monoclinic HfO2 in P21/c, S on O's site next to Zr on Hf's site, charge -1, spin 1/2, on the O site with 3 Hf at a mean 2.08 Å, about C1 symmetry, nucleus: Hf with 7 O at 2.05 to 2.25 Å, 3.3 Å from the atom with the most spin
functional: HSE06
remark: hardly checked against measurements for such a metal; the isotropic part lacks core polarization
¹⁷⁷Hf principal hyperfine coupling constant (smallest in magnitude): 5.14 MHz
¹⁷⁷Hf HFC principal value A_ii (second largest in magnitude): 5.79 MHz
principal component of A(¹⁷⁷Hf) with the largest absolute value: 6.41 MHz